Computed values

## V-phase Ti₄Ni₄Si₇, (100) slab, NM calculation
DFT (r2SCAN) results
work function: 4.87 eV

## Ca3Mo2O7 (space group Cc)
derived from the RPA on the spins' coupling (on r2SCAN+U's orbitals) results
lead of the best antiparallel order over parallel spins by the RPA: 73 meV per magnetic atom